| Formula | Case | Functional | Remark | Result |
|---|---|---|---|---|
| C-type (bixbyite) In2O3(111) without adsorbates | surface In atom (bonded to 5 O; 0.9 Å below the surface's top heavy atom; one of 12 alike) | HSE06 ΔSCF on r2SCAN+rVV10 geometries | - | ΔBE(In 3d5/2) vs. the substrate peak 0.21 eV |
| bare amorphous InGaZnO4 substrate | surface In atom (bonded to 6 O; 3.7 Å below the adsorbate-free surface's top heavy atom) beside reacted InEt3 (split into C4H10In (on O) and C2H5 (on In)), at a coverage of 0.86/nm² | HSE06 ΔSCF on r2SCAN+rVV10 geometries | its lab check passed, but had no case like this; one small patch, and a learned potential made the glass; other products may be lower | ΔBE(In 3d5/2) vs. the substrate peak 0.08 eV |
| a-SiO2 (4.1 OH/nm²) | In atom (bonded to 3 C, and to O of the surface) of intact adsorbed InMe3, at a coverage of 0.69/nm² | PBEsol ΔSCF on r2SCAN+rVV10 geometries | not checked against measurements; one small patch, and a learned potential made the glass; the surface is metastable, as it has a lower form | In 3d5/2 chemical shift with respect to In bonded to 3 C in trimethylindium (TMI) vapor -0.86 eV |
| pristine InP(110) | surface In atom (bonded to 3 P, and to O of the adsorbate; 0.5 Å below the adsorbate-free surface's top heavy atom; one of 2 alike) beside the adsorbed product of the step MoO2Cl2 → MoO2Cl* + Cl*, at a coverage of 0.68/nm² | HSE06 ΔSCF on r2SCAN+rVV10 geometries | its lab check passed, but had no case like this; the product may have lower forms | ΔBE(In 3d5/2) vs. the substrate peak 0.07 eV |